Task: estimate the LDA result for Al3InCu2 (Fmm2) (remark: doubtful: it includes the strain energy of another functional's geometry).
Answer: energy of mixing from Al2Cu and In2Cu in the I4/mcm structure 49.63 meV/atom